Simulation summary

Formula	Space group	Case	Theory	Result
monoclinic Cr₃CoTe₈	No. 12	-	r²SCAN+rVV10	energy of formation -0.3 eV per atom
K2CdPbO4	P2/m	neutral Pb vacancy, 32-atom cell	HSE06 hybrid DFT	computed widest gap near the Fermi level 1.357 eV; computed gap between filled and empty levels 0.496 eV; net spin moment of the cell 4 μB; largest spin moment on one atom 0.780 μB
tetragonal Hf₂RuSi₂	No. 127	-	BLYP	density of states within about 0.4 eV of the Fermi level 0.408 states/eV per atom
hexagonal TiNiGe	No. 189	-	DFT (PBEsol)	energy of formation -0.7 eV per atom